N12 gives rhombohedral Ta2WB6 in R-3m (remark: doubtful: the cell and its end members may not have kept one structure) an excess enthalpy over a mechanical mixture of P6/mmm TaB2 and P6/mmm WB2 of 6.992 meV atom⁻¹.